Calculated properties

## α-quartz silicon dioxide, hafnium–hydrogen complex (Hf_Si–H_i), net magnetization 1 μB (q = 0), 0 μB (q = -1), metastable geometry for q = -1
r2SCAN results
remark: one charge is never the lowest (negative U)
total mass-weighted distortion ΔQ (0/-1): 6.22 amu^½ Å
largest shift in atomic position between the relaxed 0 and -1 charge states: 0.87 angstrom

## wurtzite gallium(III) nitride [P6_3mc], substitutional molybdenum impurity at the gallium site (Mo_Ga), N↑ − N↓ equivalent to 1 μB at q = +2 and 2 μB at q = +1
HISS results
total mass-weighted distortion ΔQ (+2/+1): 1.19 amu^½ Å
largest shift in atomic position between the relaxed +2 and +1 charge states: 0.09 angstrom

## interstitial H near the interface of amorphous Al2O3 on amorphous InGaZnO4, 5.2 Å into the amorphous Al2O3 from interface 2, bonded to 1 O at charge +1, bonded to 3 Al at charge -1
HSE06 results
remark: one site in one model; a metastable level; its depth differs with its charge; this method missed its lab check; includes rebonding
mass-weighted distortion ΔQ (0/-1): 6.5 amu^½ Å

## InGaZnO4 (IGZO) [P2/m], substitutional selenium impurity at the oxygen site (Se_O), cation-ordered structure, O site coordinated by 1 Ga + 3 In, average distance 2.15 Å, total magnetic moment 1 μB for q = +1 and 0 μB for q = 0, metastable configuration for q = +1
r2SCAN results
remark: one charge is never the lowest (negative U)
total mass-weighted distortion ΔQ (+1/0): 2.31 amu^½ Å
largest shift in atomic position between the relaxed +1 and 0 charge states: 0.16 angstrom

## H interstitial near the amorphous HfO2/amorphous In2O3 interface, 0.9 Å from interface 2 in a-HfO2, bonded to 1 O for q = +1 and to 2 In for q = -1
HSE06 results
remark: one site in one model; one charge is only metastable; not converged with the cell's size; this method missed its lab check; includes rebonding
mass-weighted distortion ΔQ (+1/-1): 16.2 amu^½ Å

## diamond cubic silicon, germanium in an interstitial position (Ge_i), N↑ − N↓ equivalent to 0 μB at q = 0 and 1 μB at q = -1
DD-r²SCAN results
total mass-weighted distortion ΔQ (0/-1): 1.17 amu^½ Å
largest shift in atomic position between the relaxed 0 and -1 charge states: 0.08 angstrom

## monoclinic ZrO2 [P21/c], S on O's site, on the O site with 3 Zr neighbours at a mean 2.09 Å, net spin 1 μB at charge +3 and 0 μB at charge +2, in a metastable form at charge +2
HISS results
remark: it has rearranged away from the named sites; one charge is never the lowest (negative U)
total mass-weighted distortion ΔQ (+3/+2): 2.38 amu^½ Å
largest shift in atomic position between the relaxed +3 and +2 charge states: 0.21 angstrom

## 4H-silicon carbide, hydrogen in an interstitial position (H_i), net magnetization 1 μB (q = 0), 0 μB (q = -1), metastable geometry for q = -1
HISS results
remark: one charge is never the lowest (negative U)
total mass-weighted distortion ΔQ (0/-1): 1.14 amu^½ Å
largest shift in atomic position between the relaxed 0 and -1 charge states: 0.21 angstrom

## m-hafnium dioxide, substitutional selenium impurity at the oxygen site (Se_O), 3-fold Hf-coordinated O site, mean distance 2.08 Å, total magnetic moment 0 μB for q = +6 and 1 μB for q = +5, metastable configuration for q = +5
HISS results
remark: it has rearranged away from the named sites; one charge is never the lowest (negative U); an unsure charge correction
total mass-weighted distortion ΔQ (+6/+5): 4.12 amu^½ Å
largest shift in atomic position between the relaxed +6 and +5 charge states: 0.33 angstrom

## β-silicon nitride, substitutional palladium impurity at the silicon site (Pd_Si), N↑ − N↓ equivalent to 3 μB at q = -1 and 2 μB at q = -2
r2SCAN results
remark: the spin is unsure
total mass-weighted distortion ΔQ (-1/-2): 2.36 amu^½ Å
largest shift in atomic position between the relaxed -1 and -2 charge states: 0.19 angstrom

## α-aluminium oxide, substitutional calcium impurity at the aluminum site (Ca_Al), N↑ − N↓ equivalent to 1 μB at q = 0 and 0 μB at q = -1
HISS results
total mass-weighted distortion ΔQ (0/-1): 1.75 amu^½ Å
largest shift in atomic position between the relaxed 0 and -1 charge states: 0.17 angstrom

## beta-gallia, substitutional arsenic impurity at the oxygen site (As_O), 3-fold Ga-coordinated O site, mean distance 1.91 Å, total magnetic moment 0 μB for q = +3 and 1 μB for q = +2, metastable configuration for q = +3
HISS results
remark: it has rearranged away from the named sites; one charge is never the lowest (negative U)
total mass-weighted distortion ΔQ (+3/+2): 5.59 amu^½ Å
largest shift in atomic position between the relaxed +3 and +2 charge states: 0.49 angstrom

## bixbyite indium sesquioxide [Ia-3], substitutional chromium impurity at the indium site (Cr_In), indium site having 6 oxygen neighbours, mean distance 2.19 Å, excess of spin-up over spin-down worth 1 μB at charge +2 and 2 μB at charge +1
r2SCAN results
total mass-weighted distortion ΔQ (+2/+1): 2.30 amu^½ Å
largest shift in atomic position between the relaxed +2 and +1 charge states: 0.21 angstrom

## O interstitial near the amorphous HfO2/amorphous In3GaZn2O8 interface, 5.8 Å into the amorphous In3GaZn2O8 from interface 2, bonded to 1 O at charge +2, bonded to 1 Ga + 2 In + 1 Zn at charge -2
HSE06 results
remark: one site in one model; a metastable level; the glass itself may hold the carrier; the defect moves or rebonds away from this site; this method missed its lab check; includes rebonding
mass-weighted distortion ΔQ (0/-1): 13.3 amu^½ Å

## zircon-type hafnium orthosilicate, silicon vacancy (V_Si), N↑ − N↓ equivalent to 2 μB at q = 0 and 1 μB at q = -1
HISS results
remark: the same atoms are lower as another defect
total mass-weighted distortion ΔQ (0/-1): 3.28 amu^½ Å
largest shift in atomic position between the relaxed 0 and -1 charge states: 0.33 angstrom

## diamond-cubic germanium [Fd-3m], single vacancy (V_Ge), N↑ − N↓ equivalent to 0 μB at q = 0 and 1 μB at q = -1
HSE06 results
remark: the spin is unsure
total mass-weighted distortion ΔQ (0/-1): 2.39 amu^½ Å
largest shift in atomic position between the relaxed 0 and -1 charge states: 0.11 angstrom

## hexagonal lanthanum(III) oxide [P-3m1], substitutional yttrium impurity at the lanthanum site (Y_La), N↑ − N↓ equivalent to 0 μB at q = 0 and 1 μB at q = -1
HSE06 results
total mass-weighted distortion ΔQ (0/-1): 3.48 amu^½ Å
largest shift in atomic position between the relaxed 0 and -1 charge states: 0.20 angstrom